The (111) surface of Mn (space group Fm-3m) (10.1 Å film) was studied in RPBE (remark: doubtful: it includes the strain energy of another functional's geometry), where its E_surf equals 2.58 J/m2.
Within PBE, ordered W0.8Mo0.2N (space group Amm2, no. 38) is found to have a density of states N(E) averaged over approximately EF ± 0.4 eV of 0.540 states/eV per atom.